Computed values

Task: estimate the r2SCAN-D4//ωB97X-D3(BJ) result for gaseous InMeCl2 (name: dichloro(methyl)indium) (remark: not checked against measurements).
Answer: vertical ionization energy 10.20 eV, adiabatic ionization energy 9.66 eV, vertical electron affinity 0.34 eV, adiabatic electron affinity 1.71 eV and anion vertical detachment energy 2.62 eV

Q: What does B2GP-PLYP-D3(BJ)//ωB97X-D3(BJ) give for gaseous CH2FBr (name: bromofluoromethane)?
A: The vertical ionization energy is 10.90 eV and the adiabatic ionization energy is 10.73 eV.

Task: estimate the ωB97M-V//ωB97X-D3(BJ) result for gaseous GeMe(CF3) (name: methyl(trifluoromethyl)germanium) (remark: not checked against measurements).
Answer: vertical ionization energy 9.37 eV, adiabatic ionization energy 8.87 eV, vertical electron affinity 1.19 eV, adiabatic electron affinity 1.35 eV and anion vertical detachment energy 1.43 eV

Task: estimate the PBE0-D3(BJ)//ωB97X-D3(BJ) result for gaseous WO2I2 (name: diiododioxotungsten) (remark: not checked against measurements).
Answer: vertical ionization energy 9.94 eV, adiabatic ionization energy 10.04 eV and adiabatic electron affinity 2.43 eV

Q: What does B2GP-PLYP-D3(BJ)//ωB97X-D3(BJ) give for gaseous MoO2Br2 (name: dibromodioxomolybdenum) (remark: not checked against measurements)?
A: The vertical ionization energy is 11.09 eV, the adiabatic ionization energy is 10.94 eV, the vertical electron affinity is 1.77 eV, the adiabatic electron affinity is 2.45 eV and the anion vertical detachment energy is 2.72 eV.

Q: What does ωB97M-V//ωB97X-D3(BJ) give for gaseous RhH3 (name: rhodium trihydride) (remark: not checked against measurements)?
A: The vertical ionization energy is 9.34 eV, the adiabatic ionization energy (the cation is rearranged) is 8.38 eV, the vertical electron affinity is 0.02 eV, the adiabatic electron affinity is 0.56 eV and the anion vertical detachment energy is 2.86 eV.

Q: What does PBE0-D3(BJ)//ωB97X-D3(BJ) give for gaseous SiMe3(dmp) (name: (3-dimethylaminopropyl)trimethylsilane) (remark: not checked against measurements)?
A: The vertical ionization energy is 8.00 eV and the adiabatic ionization energy (the cation is rearranged) is 7.18 eV.

Q: What does B2GP-PLYP-D3(BJ)//ωB97X-D3(BJ) give for gaseous PH2(tBu) (name: (tert-butyl)phosphine)?
A: The vertical ionization energy is 9.15 eV.

Q: What does B2GP-PLYP-D3(BJ)//ωB97X-D3(BJ) give for gaseous HfCp2Cl2 (name: dichlorobis(cyclopentadienyl)hafnium) (remark: not checked against measurements)?
A: The vertical ionization energy is 8.55 eV, the adiabatic ionization energy is 8.32 eV, the vertical electron affinity is 0.05 eV, the adiabatic electron affinity is 0.52 eV and the anion vertical detachment energy is 0.84 eV.

Q: What does r2SCAN-D4//ωB97X-D3(BJ) give for gaseous TeS (name: tellurium monosulfide) (remark: not checked against measurements)?
A: The vertical ionization energy is 8.78 eV, the adiabatic ionization energy is 8.80 eV, the vertical electron affinity is 1.72 eV and the anion vertical detachment energy is 1.92 eV.

Q: What does PBE0-D3(BJ)//ωB97X-D3(BJ) give for gaseous LaF (name: lanthanum monofluoride) (remark: not a one-electron transition, so may not be a spectrum's first strong band)?
A: The vertical ionization energy is 5.61 eV.

Q: What does PBE0-D3(BJ)//ωB97X-D3(BJ) give for gaseous BCl(NEt2) (name: chloro(diethylamido)boron) (remark: not checked against measurements)?
A: The vertical ionization energy is 7.78 eV, the adiabatic ionization energy is 6.17 eV, the vertical electron affinity is -0.03 eV, the adiabatic electron affinity is 0.40 eV and the anion vertical detachment energy is 0.99 eV.

Task: estimate the r2SCAN-D4//ωB97X-D3(BJ) result for gaseous GeCl2(PMe3) (name: dichloro(trimethylphosphine)germanium) (remark: not checked against measurements).
Answer: vertical ionization energy 8.12 eV, adiabatic ionization energy 7.59 eV, adiabatic electron affinity 0.64 eV and anion vertical detachment energy 2.24 eV

Q: What does ωB97M-V//ωB97X-D3(BJ) give for gaseous TiCl3(acac) (name: (acetylacetonato)trichlorotitanium) (remark: not checked against measurements)?
A: The vertical ionization energy is 9.65 eV, the adiabatic ionization energy is 9.03 eV and the vertical electron affinity is 1.98 eV.

Q: What does B2GP-PLYP-D3(BJ)//ωB97X-D3(BJ) give for gaseous SiMe3(OCH2CF3) (name: trimethyl(2,2,2-trifluoroethoxy)silane) (remark: not checked against measurements)?
A: The vertical ionization energy is 10.16 eV and the adiabatic ionization energy is 9.37 eV.

Q: What does PBE0-D3(BJ)//ωB97X-D3(BJ) give for gaseous Cu(OH)(Me-amd) (name: (N,N'-dimethylacetamidinato)(hydroxo)copper) (remark: not checked against measurements)?
A: The vertical ionization energy is 7.56 eV and the anion vertical detachment energy (the anion is rearranged) is 2.64 eV.

Task: estimate the r2SCAN-D4//ωB97X-D3(BJ) result for gaseous RuH2Cl2 (name: dichlorodihydridoruthenium) (remark: not checked against measurements).
Answer: vertical ionization energy 9.74 eV, adiabatic ionization energy (the cation is rearranged) 9.28 eV, vertical electron affinity 2.16 eV, adiabatic electron affinity 2.39 eV and anion vertical detachment energy 2.64 eV

Task: estimate the r2SCAN-D4//ωB97X-D3(BJ) result for gaseous BF(OH)2 (name: fluorodihydroxyborane) (remark: not checked against measurements).
Answer: vertical ionization energy 12.26 eV and adiabatic ionization energy 11.74 eV

Q: What does PBE0-D3(BJ)//ωB97X-D3(BJ) give for gaseous Ni(MeCp)F (name: fluoro(methylcyclopentadienyl)nickel) (remark: not checked against measurements)?
A: The vertical ionization energy is 8.51 eV and the adiabatic ionization energy is 8.24 eV.

Q: What does B2GP-PLYP-D3(BJ)//ωB97X-D3(BJ) give for gaseous IrH(chd) (name: (1,3-cyclohexadiene)hydridoiridium) (remark: not checked against measurements)?
A: The vertical ionization energy is 7.77 eV, the adiabatic ionization energy is 7.60 eV, the vertical electron affinity is 0.31 eV, the adiabatic electron affinity is 0.54 eV and the anion vertical detachment energy is 0.61 eV.

Task: estimate the PBE0-D3(BJ)//ωB97X-D3(BJ) result for gaseous BH2Br (name: bromoborane).
Answer: vertical ionization energy 10.71 eV and adiabatic ionization energy 10.63 eV

Q: What does ωB97M-V//ωB97X-D3(BJ) give for gaseous HiPr-amd (name: N,N'-diisopropylacetamidine)?
A: The vertical ionization energy is 7.97 eV and the adiabatic ionization energy is 7.61 eV.

Q: What does CCSD(T)//ωB97X-D3(BJ) give for gaseous SiHCl2 (name: dichlorosilyl radical) (remark: not checked against measurements)?
A: The vertical ionization energy is 8.92 eV, the vertical electron affinity is 1.47 eV and the anion vertical detachment energy is 3.10 eV.

Task: estimate the B2GP-PLYP-D3(BJ)//ωB97X-D3(BJ) result for gaseous TaCl2Br2 (name: dibromodichlorotantalum) (remark: not checked against measurements).
Answer: vertical ionization energy 7.19 eV, adiabatic ionization energy 6.86 eV, vertical electron affinity 1.59 eV, adiabatic electron affinity 1.87 eV and anion vertical detachment energy 2.21 eV

Q: What does ωB97M-V//ωB97X-D3(BJ) give for gaseous Hf(OtBu)2 (name: bis(tert-butoxo)hafnium) (remark: not checked against measurements)?
A: The vertical ionization energy is 6.43 eV, the adiabatic ionization energy is 6.04 eV, the adiabatic electron affinity is 0.15 eV and the anion vertical detachment energy is 0.36 eV.

Q: What does ωB97M-V//ωB97X-D3(BJ) give for gaseous GaMe2(NiPr2) (name: (diisopropylamido)dimethylgallium)?
A: The vertical ionization energy is 7.61 eV.

Task: estimate the ωB97M-V//ωB97X-D3(BJ) result for gaseous WH2 (name: tungsten dihydride) (remark: not checked against measurements).
Answer: vertical ionization energy 8.28 eV, adiabatic ionization energy (the cation is rearranged) 8.31 eV, adiabatic electron affinity 0.74 eV and anion vertical detachment energy 1.74 eV

Q: What does ωB97M-V//ωB97X-D3(BJ) give for gaseous acnac (name: the neutral radical of the 4-methylamino-3-penten-2-onato ligand) (remark: not checked against measurements)?
A: The vertical ionization energy is 8.64 eV, the adiabatic ionization energy (the cation is rearranged) is 6.00 eV, the vertical electron affinity is 1.83 eV and the anion vertical detachment energy is 2.55 eV.

Task: estimate the B2GP-PLYP-D3(BJ)//ωB97X-D3(BJ) result for gaseous CH2FCl (name: chlorofluoromethane).
Answer: vertical ionization energy 11.77 eV and adiabatic ionization energy 11.56 eV

Q: What does r2SCAN-D4//ωB97X-D3(BJ) give for gaseous GeI2 (name: diiodogermylene) (remark: this method's mean absolute error is over its lab check's limit)?
A: The vertical ionization energy is 8.82 eV.

Task: estimate the ωB97M-V//ωB97X-D3(BJ) result for gaseous AlMe(AsH3) (name: (arsine)(methyl)aluminium) (remark: not checked against measurements).
Answer: vertical ionization energy 7.22 eV and adiabatic ionization energy 6.85 eV

Task: estimate the ωB97M-V//ωB97X-D3(BJ) result for gaseous GaBrI (name: bromoiodogallium) (remark: not checked against measurements).
Answer: vertical ionization energy 8.55 eV, adiabatic ionization energy 7.61 eV and adiabatic electron affinity 3.19 eV